Computed values

Within rev-vdW-DF2, CH3CNCH3 on Al/Cu-terminated η2-CuAl(001) (axis setting b < c < a) is found to have a shortest adsorbate-to-substrate C–Al bond distance of 2.04 angstrom, a shortest adsorbate-to-substrate N–Al bond distance of 1.98 angstrom, a d_C–C of the adsorbed species of 1.50 angstrom and a longest carbon-nitrogen bond length in the adsorbate of 1.47 angstrom.